{"formula": "gaseous Si(nBu)F3⁺", "case": "doublet, cation of: butyltrifluorosilane", "xc": "ωB97X-D3(BJ)", "vibrational zero-point energy [eV]": 3.520}